Calculated properties

According to r2SCAN, AsBiGa2O8 (space group Cmmm) has an effective mass of electrons of 0.16 m₀.